Formula & Space group & Case & Method & Remark & Theoretical band gap [eV] \\
\hline
monoclinic intermetallic V6Mo2Mn & C2/m & - & DFT (LDA) & - & 0.00 \\
NiAs-type CoSb & - & (11-20) slab, 3.8 Å film & DFT (LDA) & - & 0.00 \\
monoclinic LaY2Sc3O9 (lanthanum yttrium scandium oxide) & Cm & - & DD-r²SCANH & - & 5.60 \\
tetragonal ZrCuGe (zirconium copper germanide) & P4/nmm & (001) slab, 13.3 Å film & DFT-PBEsol & - & 0.00 \\
monoclinic CdZn2Se3 (cadmium zinc selenide) & Cc & (010) slab, 12.3 Å film & DFT-HSE06 & - & 2.41 \\
tetragonal Zr2NbSi2 (zirconium niobium silicide) & P4/mbm & (100) slab, 10.3 Å film & DFT-HSE06 & - & 0.00 \\
Ti3PdAl2 & - & (100) film, about 10 Å thick ({110} on the underlying tetragonal axes), with Ga for the outermost Al & DFT-r2SCAN & doubtful & 0.00 \\
monoclinic Ta2Nb3Te4 (tantalum niobium telluride) & Cm & - & DFT (LDA) & - & 0.00 \\